Calculations on Mg$_{5}$Zn$_{2}$O$_{7}$ (space group C2/m, No. 12) with DFT-PBE (remark: doubtful) yield a hole mass (harmonic mean over directions) of 1.117 m_e.
Calculations on Sr$_{2}$ZrTiO$_{6}$ (space group P4/mmm, No. 123) with DFT-PBE (remark: doubtful) yield a hole mass (harmonic mean over directions) of 1.323 m_e.
Calculations on GeHf2N4 (space group I-42d) with DFT-PBE yield a hole mass (harmonic mean over directions) of 0.749 m_e, a shear modulus (Hill average) of 69.06 GPa, a Young's modulus (Hill average) of 179.2 GPa, an elastic constant C11 of 229.0 GPa and an elastic constant C12 of 141.9 GPa.
Calculations on LiTaO3 (space group R-3c) (at 12 GPa) with DFT-r2SCAN yield a hole mass (harmonic mean over directions) of 0.713 m_e.
With DFT-PBEsol, we obtain for GaAlO$_{3}$ (space group R3c, No. 161) a hole mass (harmonic mean over directions) of 1.476 m_e.
Calculations on Rb2TaNbO6 (space group Fm-3m) with DFT-r2SCAN (remark: doubtful) yield a hole mass (harmonic mean over directions) of 1.445 m_e.
With PBE+D3(BJ), we obtain for InGaS2 (space group P-3m1) a hole mass (harmonic mean over directions) of 0.320 m_e, a shear modulus (Hill average) of 18.39 GPa, a Young's modulus (Hill average) of 46.15 GPa, an elastic constant C11 of 87.90 GPa and an elastic constant C12 of 26.16 GPa.
Calculations on Mg$_{5}$ZnO$_{6}$ (space group Cm, No. 8) with DFT-PBEsol yield a hole mass (harmonic mean over directions) of 2.496 m_e.
Calculations on HfCl4 (space group P2/c) (+0.5% uniaxial strain along [001]) with GLLB-SC (remark: doubtful) yield a hole mass (harmonic mean over directions) of 1.808 m_e.
With DFT-PBE, we obtain for Y$_{2}$Ni$_{2}$BiSb (space group R3m, No. 160) (remark: doubtful: the gap is so narrow that the bands may be inverted) a hole mass (harmonic mean over directions) of 0.244 m_e.
Calculations on Y$_{6}$AlGaN$_{8}$ (space group C2/m, No. 12) with DFT-PBE yield a hole mass (harmonic mean over directions) of 0.457 m_e.
Calculations on KBe2BO3F2 (space group R32) with DFT-r2SCAN yield a hole mass (harmonic mean over directions) of 2.597 m_e.
With DFT-PBE, we obtain for Cd$_{2}$MgZnTe$_{4}$ (space group Ama2, No. 40) a hole mass (harmonic mean over directions) of 0.239 m_e and an energy relative to the I-4 order of 7.234 meV/atom.
With DFT-PBEsol, we obtain for HfZr2TiSe8 (space group P-42m) (remark: doubtful: the gap is so narrow that the bands may be inverted) a hole mass (harmonic mean over directions) of 0.134 m_e.
With DFT-r2SCAN, we obtain for CaGe2O5 (space group P-1) a hole mass (harmonic mean over directions) of 2.683 m_e.
With DFT-PBEsol, we obtain for KScHf2O6 (space group I-42m) a hole mass (harmonic mean over directions) of 1.186 m_e.
With RPBE, we obtain for Y$_{2}$CdSe$_{4}$ (space group Fd$\bar{3}$m, No. 227) (under 1 GPa) a hole mass (harmonic mean over directions) of 0.357 m_e.
Calculations on a two-dimensional (2D) nanosheet of PbBr$_{2}$ with PW91 (remark: doubtful) yield a hole mass (harmonic mean over directions) of 2.442 m_e.
Calculations on Zr$_{4}$HfO$_{10}$ (space group R$\bar{3}$m, No. 166) (ε$_{biax}$ = +2% in the (0001) plane) with DFT-PBE yield a hole mass (harmonic mean over directions) of 0.719 m_e.
Calculations on willemite-II Si3N4 (space group I-43d) (+2.4% uniaxial strain along [111]) with DFT-PBE (remark: doubtful) yield a hole mass (harmonic mean over directions) of 1.332 m_e and an energy relative to the unstrained cell of 8.231 meV/atom.
With DFT-r2SCAN, we obtain for Cs2BrI (space group P4/mmm) (remark: doubtful) a hole mass (harmonic mean over directions) of 1.395 m_e.
With DFT-PBEsol, we obtain for Al2PAs (space group Ima2) a hole mass (harmonic mean over directions) of 0.294 m_e and an energy relative to the R3m order of -0.757 meV/atom.
Calculations on BaSrTiZrO$_{6}$ (space group F$\bar{4}$3m, No. 216) (ε$_{biax}$ = -2.4% in the (001) plane) with DFT-PBE (remark: doubtful) yield a hole mass (harmonic mean over directions) of 1.207 m_e.
Calculations on InAl$_{2}$GaSe$_{6}$ (space group R3, No. 146) with DFT (LDA) (remark: doubtful: the gap is so narrow that the bands may be inverted) yield a hole mass (harmonic mean over directions) of 0.471 m_e.
With DFT-PBE, we obtain for Ag3Na5O4 (space group I4/mmm) (remark: doubtful) a hole mass (harmonic mean over directions) of 2.087 m_e.
With DFT-PBE, we obtain for Na$_{2}$BiSbO$_{6}$ (space group R3, No. 146) (ε$_{biax}$ = +2% in the (0001) plane) (remark: doubtful) a hole mass (harmonic mean over directions) of 5.464 m_e and an energy relative to the unstrained cell of 7.570 meV/atom.
With DFT (LDA), we obtain for InGa5P3As3 (space group P3m1) (at 4.5 GPa) a hole mass (harmonic mean over directions) of 0.122 m_e.
Calculations on Sn$_{5}$Ge$_{3}$O$_{8}$ (space group Imm2, No. 44) with r2SCAN+rVV10 yield a hole mass (harmonic mean over directions) of 1.620 m_e.
Calculations on SrBaHfSnO$_{6}$ (space group P4/mmm, No. 123) with DFT-PBEsol yield a hole mass (harmonic mean over directions) of 1.579 m_e.
With DFT-PBEsol, we obtain for ZrGeSiO$_{6}$ (space group P2, No. 3) (remark: doubtful) a hole mass (harmonic mean over directions) of 2.598 m_e.
With DFT-PBE, we obtain for AlTaO$_{4}$ (space group P$\bar{4}$m2, No. 115) (under 8 GPa) (remark: doubtful) a hole mass (harmonic mean over directions) of 1.045 m_e.
Calculations on InGa$_{4}$AlN$_{6}$ (space group Cm, No. 8) with DFT-PBE yield a hole mass (harmonic mean over directions) of 0.431 m_e, a shear modulus (Hill average) of 94.50 GPa, a Young's modulus (Hill average) of 238.2 GPa, a Poisson's ratio (Hill average) of 0.261 and a Vickers hardness (empirical estimate) of 14.27 GPa.